Calculated properties

compound & space group & theory & remark & result & experimental value \\
\hline
cubic SrTiO$_{3}$(100) covered by monoclinic ZrTe$_{3}$(001) & - & r2SCAN+rVV10 & - & shortest film–substrate distance 3.22 angstrom; potential step due to the interface dipole -0.467 eV & - \\
P-3m1 HfS2(0001) on Cmc21 Ag2GeS3(100) & - & r2SCAN+rVV10 with HSE06 band edges & - & valence-band offset (film minus the substrate) -0.791 eV; conduction-band offset (film minus the substrate) -0.565 eV & - \\
tetragonal AlInAs$_{2}$(100) [zincblende (110)] covered by monoclinic Ta$_{2}$Te$_{3}$(20$\bar{1}$) & - & r2SCAN+rVV10 & - & shortest film–substrate distance 3.22 angstrom; potential step due to the interface dipole -0.0567 eV & - \\
R-3c Cr2O3(01-12) on Pnma YScO3(110) & - & r2SCAN+rVV10 with HSE06 band edges & - & valence-band offset (film minus the substrate) 0.640 eV; conduction-band offset (film minus the substrate) -1.12 eV & - \\
Nb3Sb & Pm-3n & r²SCAN & - & net magnetic moment μ 0.00 Bohr magnetons per atom & - \\
K$_{0.5}$Na$_{0.5}$SbO$_{3}$/PbHfO$_{3}$ heterojunction, coherently strained to (001)-oriented KNbO$_{3}$ & - & a dielectric-dependent hybrid + spin-orbit coupling & this method failed a lab check: barrier for electrons & conduction-band offset (second layer minus the first layer) 2.38 eV & - \\
LaInO$_{3}$(100) with an Ag(111) overlayer & - & r2SCAN+rVV10 with HSE06 band edges & - & n-type Schottky barrier height 1.39 eV & - \\
orthorhombic Ag$_{2}$SO$_{4}$(011) covered by hexagonal Zr$_{5}$Ge$_{3}$(10$\bar{1}$0) & - & r2SCAN+rVV10 & - & shortest film–substrate distance 2.19 angstrom; potential step due to the interface dipole -0.520 eV & - \\
trigonal La$_{2}$O$_{2}$Se(01$\bar{1}$1) covered by cubic LaPd$_{3}$(100) & - & r2SCAN+rVV10 & this method failed a lab check: work of separation & W$_{sep}$ 1.35 J m⁻² & - \\
β-Al$_{1.5}$In$_{0.5}$O$_{3}$/β-Al$_{0.25}$In$_{0.25}$Ga$_{1.5}$O$_{3}$ heterojunction, coherently strained to (001)-oriented β-Ga$_{2}$O$_{3}$ & - & a dielectric-dependent hybrid + spin-orbit coupling & - & conduction-band offset (second layer minus the first layer) -0.809 eV; theoretical band gap E$_{g}$ of the first layer 6.11 eV; theoretical band gap E$_{g}$ of the second layer 5.04 eV & - \\
VB & Pnma & r2SCAN+rVV10 & - & E$_{form}$ -0.93 eV/atom & VB (Cmcm): formation enthalpy = -138.49 kJ/mol (298 K) \\
I41/amd ZrSiO4(110) on C2/m Ga2O3(100) & - & r2SCAN+rVV10 with HSE06 band edges & - & valence-band offset (film minus the substrate) -1.31 eV; conduction-band offset (film minus the substrate) 1.01 eV & - \\
tetragonal CsAuCl$_{3}$(001)/monoclinic TaON(100) heterojunction & - & r2SCAN+rVV10 with HSE06 band edges & - & valence-band offset (film minus the substrate) 1.97 eV; conduction-band offset (film minus the substrate) -0.272 eV & - \\
LaGa0.75Lu0.25O3/K0.5Ag0.5TaO3 on BaTiO3(001) & - & a dielectric-dependent hybrid + spin-orbit coupling & this method failed a lab check: barrier for electrons & conduction-band offset (second layer minus the first layer) -2.39 eV & - \\
W(110) on TaN(10−10) (tungsten carbide structure) & - & r2SCAN+rVV10 & - & W$_{sep}$ 3.62 J m⁻²; adhesion energy W$_{ad}$ (capped at twice the metal's surface energy) 3.62 J m⁻²; equilibrium contact angle 94.3 deg; separation between the metal and substrate slabs 1.82 angstrom & - \\
Fm-3m TaN(100) on I-4 Cu2ZnGeTe4(001) & - & r2SCAN+rVV10 & - & shortest film–substrate distance 2.06 angstrom; potential step due to the interface dipole -1.20 eV & - \\